Calculated properties

G0W0@r2SCAN gives trigonal Li2SiF6 (space group P321, trigonal) a calculated Eg^G₀W₀ of 14.45 eV.
r2SCAN predicts that TiCr2 (space group Fd-3m) has a shear modulus of 79 GPa and a modulus of elasticity of 211 GPa.
r2SCAN+rVV10 gives tetragonal SnCaSe2 (space group P4/mmm, tetragonal) a shear modulus of 31 GPa and a modulus of elasticity of 79 GPa.
r2SCAN predicts that the (110) surface of tetragonal ordered ZnSe0.5S0.5 (space group P-4m2, tetragonal) has a surface energy σ of 0.7 J m-2.
r2SCAN gives the (100) surface of monoclinic MnSrN2 (space group P21/c, monoclinic) a WF of 2.1 eV.
r2SCAN+rVV10 predicts that the (0001) surface of rhombohedral Al2BaSb2O7 (space group R32, rhombohedral) (remark: may be polar) has a surface energy σ of 1.9 J m-2.
r2SCAN with the RPA's correction gives a neutral Pt vacancy in Pt7Cu (space group Fm-3m) a formation energy of a neutral Pt vacancy including the random phase approximation correction of 1.29 eV.
DD-RSH-CAM with spin-orbit coupling gives trigonal Zr5K4O12 (space group P-3m1, trigonal) a calculated E_gap of 5.9 eV.
a search for hops corrected in HSE06 (with a learned potential, which alone relaxed some or all structures) gives G-La2Si2O7 a HSE06 diffusion barrier for interstitial copper along the most favourable path of 0.157 eV.
r2SCAN+rVV10 gives rhombohedral CrSiSe3 (space group R-3, rhombohedral) a bulk modulus of 37 GPa.
HSE06 gives GeSiS4 (space group I-4) a calculated E_gap of 3.6 eV.
LDA gives the (121) surface of orthorhombic Mg5SrGe2 (space group Immm, orthorhombic) a surface energy σ of 0.8 J m-2.
vdW-DF-cx gives monoclinic Sc2GeTe4 (space group C2/m, monoclinic) a magnetization M of 0.0 μB per atom.
r2SCAN gives trigonal Sn3FeMn4 (space group P-31m, trigonal) a ρ of 7.54 g/cm^3, an energy above the convex hull of competing phases of 117 meV/atom, a cohesive energy of 3.36 eV atom⁻¹ and a total DOS at the Fermi energy of 0.48 per eV per atom.
Experimentally, Cr3B4 (Immm) has a density of 5.76 g/cm³ (orthorhombic). r2SCAN predicts that Cr3B4 (space group Immm) has a ρ of 5.77 g/cm^3, an energy above the convex hull of competing phases of 11 meV/atom, a cohesive energy of 5.41 eV atom⁻¹ and a total DOS at the Fermi energy of 0.44 per eV per atom.
r2SCAN+rVV10 predicts that TiMoC2 (space group R-3m) has an E_f of -0.6 eV atom⁻¹.
the study of adsorption in HSE06+D4 (starting from r2SCAN+rVV10's structures) gives the (001) surface of tetragonal Ag2BaGeS4 (space group I-42m, tetragonal) a H adsorption energy (HSE06+D4) of 1.12 eV.
B3LYP gives tetragonal Be15Zn16HgSe32 (space group I-4, tetragonal) a magnetization M of 0.0 μB per atom.
r2SCAN gives monoclinic BeSr2O3 (space group C2/c, monoclinic) an area-averaged γ of the equilibrium crystal shape (ECS) of 0.817 J m-2, a surface area fraction of the dominant form on the equilibrium crystal shape of 38 %, a flatness of the Wulff construction of 1.04, an elongation of the crystal's equilibrium form of 1.21, a Wulff crystal sphericity of 0.93 and a formation energy of a 5-nanometer particle of -2.801 eV atom⁻¹.
optB86b-vdW gives monoclinic ZrS3 (space group P21/m, monoclinic) a volume of 21 A^3/atom.
r2SCAN gives the (0001) surface of Ti4ZnN2 (space group P63/mmc) a surface energy σ of 2.0 J m-2.
r2SCAN gives Mo3Te4 (space group R-3) an E_f of -0.3 eV atom⁻¹.
r2SCAN+rVV10 predicts that hexagonal Ga3Zr5 (space group P63/mcm, hexagonal) has a maximum local magnetic moment of 0.24 μ_B, a spontaneous magnetization of 0.08 T, an abs((N_↑ − N_↓)/(N_↑ + N_↓)) at EF of 13 % and an energy of the lowest non-ferromagnetic order relative to the ferromagnetic state of 5 meV per magnetic atom.
r2SCAN gives monoclinic V47LaN24 (space group Cm, monoclinic) an E_f of -1.0 eV atom⁻¹.